Simulation summary

| Compound | Space group | System | Functional | Result | measured |
|---|---|---|---|---|---|
| CdGeO2 | Pnma, No. 62 | - | HSE06@PBE | calculated band gap 2.60 eV | - |
| Hg2AsF | P-6m2, No. 187 | under biaxial strain of -1.5% in the (0001) plane | DFT-PBE | volume 24.1 Å³/atom | - |
| Li4CaB2O6 | Pnnm, No. 58 | under biaxial strain of +3% in the (100) plane | DFT-PBE | electron effective mass 0.61 m0 | - |
| 2H-silicon carbide | P63mc, No. 186 | +1.5% biaxial strain parallel to (0001), zero out-of-plane strain | PBE0@PBE | calculated minimum direct energy gap 5.538 eV | unstrained SiC (3C, F-43m): smallest direct gap 6.0 eV (298 K) |